{"formula": "LaAlRu", "sg": "Imma", "xc": "PBE", "average distance d_avg from Al to the 6 nearest atoms [Å]": 2.791}
{"formula": "Zn2GaAl2InO8", "sg": "C2/m", "xc": "PBE", "average distance d_avg from Al to the 6 nearest atoms [Å]": 1.960, "average distance d_avg from In to the 6 nearest atoms [Å]": 2.151}
{"formula": "orthorhombic Al2 N4 Sc1 Y1", "sg": "Pmmm", "xc": "LDA", "average distance d_avg from Al to the 6 nearest atoms [Å]": 2.203}
{"formula": "Y2Sc3AlIn2N8", "sg": "Pmm2", "xc": "PBE", "average distance d_avg from Al to the 6 nearest atoms [Å]": 2.214}
{"formula": "orthorhombic Al2 In1 N4 Sc1", "sg": "Cmmm", "xc": "PBE", "average distance d_avg from Al to the 6 nearest atoms [Å]": 2.197}
{"formula": "Sc3InAl2N6", "sg": "Cm", "xc": "PBEsol", "average distance d_avg from Al to the 6 nearest atoms [Å]": 2.116}
{"formula": "monoclinic Al2 O8 Sc2 Si1", "sg": "C2/m", "xc": "PBEsol", "average distance d_avg from Al to the 6 nearest atoms [Å]": 1.934}
{"formula": "monoclinic Al1 B1 In1 N7 Sc4", "sg": "Cm", "xc": "PBE", "average distance d_avg from Al to the 6 nearest atoms [Å]": 2.128, "average distance d_avg from B to the 6 nearest atoms [Å]": 2.087}
{"formula": "In2Al3Ga5N10", "sg": "Pm", "xc": "PBEsol", "average distance d_avg from Al to the 6 nearest atoms [Å]": 2.092, "average distance d_avg from Ga to the 6 nearest atoms [Å]": 2.109}
{"formula": "monoclinic Ag1 Al1 O8 W2", "sg": "P2/c", "xc": "r2SCAN", "average distance d_avg from Al to the 6 nearest atoms [Å]": 1.927}
{"formula": "monoclinic Al1 In1 N6 Sc4", "sg": "Cm", "xc": "PBEsol", "average distance d_avg from Al to the 6 nearest atoms [Å]": 2.138, "average distance d_avg from In to the 6 nearest atoms [Å]": 2.309}
{"formula": "monoclinic Al3 Ga1 In2 N10 Sc4", "sg": "Cm", "xc": "PBEsol", "average distance d_avg from Al to the 6 nearest atoms [Å]": 2.102, "average distance d_avg from Ga to the 6 nearest atoms [Å]": 2.139}
{"formula": "orthorhombic Al2 N5 Sc2 Y1", "sg": "Immm", "xc": "PBE", "average distance d_avg from Al to the 6 nearest atoms [Å]": 2.206}
{"formula": "Sc2InAlGaN5", "sg": "C2/m", "xc": "PBEsol", "average distance d_avg from Al to the 6 nearest atoms [Å]": 2.107, "average distance d_avg from Ga to the 6 nearest atoms [Å]": 2.144}
{"formula": "monoclinic ordered In0.75Al0.25N", "sg": "C2/m", "xc": "PBEsol", "average distance d_avg from Al to the 6 nearest atoms [Å]": 2.152}
{"formula": "monoclinic Al4 N5 Y1", "sg": "C2/m", "xc": "PBEsol", "average distance d_avg from Al to the 6 nearest atoms [Å]": 2.096}
{"formula": "triclinic ordered Al0.75In1.25O3", "sg": "P1", "xc": "PBE", "average distance d_avg from Al to the 6 nearest atoms [Å]": 1.966}
{"formula": "monoclinic Al1 O9 P3", "sg": "Cc", "xc": "PBE", "average distance d_avg from Al to the 6 nearest atoms [Å]": 1.906}